DFT results

DFT-r2SCAN run on trigonal Ga₂Zn₇Cu₉ (P3̄1m, No. 162) finished: volume = 12.6 Å³/atom